Computed values

Al2AuCo [P4/mmm] | r2SCAN meta-GGA | maximum local spin magnetic moment μ_spin within a sphere 1.14 μ_B
CrCuGa2Pt4 [P4/mmm] | r2SCAN meta-GGA | maximum local spin magnetic moment μ_spin within a sphere 3.36 μ_B
SrY3Co [Pm-3m] | r2SCAN meta-GGA | maximum local spin magnetic moment μ_spin within a sphere 0.87 μ_B
Cu2KO4Y [P4/mmm] | r2SCAN+U | maximum local spin magnetic moment μ_spin within a sphere 0.55 μ_B
TaFeIrAl [F-43m] | r2SCAN meta-GGA | maximum local spin magnetic moment μ_spin within a sphere 1.90 μ_B
TcOF3 [P212121] | r2SCAN meta-GGA | maximum local spin magnetic moment μ_spin within a sphere 1.00 μ_B | altermagnetic stabilisation energy, min E_other − min EAM -122 meV per magnetic atom
Sr2CuPdO5 [Cmc21] | r2SCAN+U | maximum local spin magnetic moment μ_spin within a sphere 0.58 μ_B | altermagnetic stabilisation energy, min E_other − min EAM -23 meV per magnetic atom
Co2Zn3Zr3 [P-62m] | r2SCAN meta-GGA | maximum local spin magnetic moment μ_spin within a sphere 0.91 μ_B | average spin splitting in the highest 1 eV of occupied states 0.022 eV | mean spin-splitting energy over the first 1 eV of the unoccupied bands 0.016 eV | maximum current spin polarization 0.0 % | altermagnetic stabilisation energy, min E_other − min EAM 4.5 meV per magnetic atom
Ba3Mn2O6 [I4/mmm] | r2SCAN+U | maximum local spin magnetic moment μ_spin within a sphere 3.37 μ_B
Na2LiNp3S6 [C2/m] | r2SCAN meta-GGA | maximum local spin magnetic moment μ_spin within a sphere 3.66 μ_B
Ba2LaFeO6 [Fm-3m] | r2SCAN+U | maximum local spin magnetic moment μ_spin within a sphere 2.80 μ_B
F2Ge2MnTe2 [P-4m2] | r2SCAN meta-GGA | maximum local spin magnetic moment μ_spin within a sphere 4.25 μ_B
F5MnZn [P2_1/c] | r2SCAN+U | maximum local spin magnetic moment μ_spin within a sphere 3.25 μ_B | altermagnetic stabilisation energy, min E_other − min EAM -0.5 meV per magnetic atom
Ca2MnO6V [P-1] | r2SCAN+U | maximum local spin magnetic moment μ_spin within a sphere 3.26 μ_B | altermagnetic stabilisation energy, min E_other − min EAM -6.4 meV per magnetic atom
Rb3Sc2Te6Ti [C2/m] | r2SCAN+rVV10 | maximum local spin magnetic moment μ_spin within a sphere 0.91 μ_B
AlInMnSe4 [I-4] | r2SCAN+rVV10 | maximum local spin magnetic moment μ_spin within a sphere 4.29 μ_B
O3V2 [P-1] | r2SCAN+U | maximum local spin magnetic moment μ_spin within a sphere 1.52 μ_B; vs expt.: O3V2 (monoclinic): ordered moment 1.2 μB (for V, low-temperature phase)
GeNi6Zn [P-6m2] | r2SCAN meta-GGA | maximum local spin magnetic moment μ_spin within a sphere 0.41 μ_B
AuNpI5 [C2/c] | r2SCAN+rVV10 | maximum local spin magnetic moment μ_spin within a sphere 3.17 μ_B | altermagnetic stabilisation energy, min E_other − min EAM -0.7 meV per magnetic atom
O6RuTeZn [P4_2nm] | r2SCAN meta-GGA | maximum local spin magnetic moment μ_spin within a sphere 1.13 μ_B | altermagnetic stabilisation energy, min E_other − min EAM -7.5 meV per magnetic atom
KMn2O4 [P-1] | r2SCAN+U | maximum local spin magnetic moment μ_spin within a sphere 3.31 μ_B
AsCl6MnRb [P312] | r2SCAN+U+rVV10 | maximum local spin magnetic moment μ_spin within a sphere 4.49 μ_B
BaO6Pt2 [P-31m] | r2SCAN meta-GGA | maximum local spin magnetic moment μ_spin within a sphere 0.31 μ_B
Ag2F8Pt [C2/m] | r2SCAN meta-GGA | maximum local spin magnetic moment μ_spin within a sphere 0.49 μ_B
CuMnTe3Y [Cmcm] | r2SCAN+rVV10 | maximum local spin magnetic moment μ_spin within a sphere 4.27 μ_B
LiNa3Pa2Te6 [C2/m] | r2SCAN+rVV10 | maximum local spin magnetic moment μ_spin within a sphere 1.06 μ_B
CoFeInTa [F-43m] | r2SCAN meta-GGA | maximum local spin magnetic moment μ_spin within a sphere 1.94 μ_B
AgCl8Cs3Cu2 [C2/m] | r2SCAN+U+rVV10 | maximum local spin magnetic moment μ_spin within a sphere 0.51 μ_B
O6RhSr2Te [C2/m] | r2SCAN meta-GGA | maximum local spin magnetic moment μ_spin within a sphere 0.63 μ_B
1:2 ordered perovskite Ba3CoO9Ta2 | r2SCAN+U | maximum local spin magnetic moment μ_spin within a sphere 2.65 μ_B
Cr2Li2O11Si4 [P-1] | r2SCAN+U | maximum local spin magnetic moment μ_spin within a sphere 3.06 μ_B
Sc5TiGa6 [C2/m] | r2SCAN meta-GGA | maximum local spin magnetic moment μ_spin within a sphere 1.02 μ_B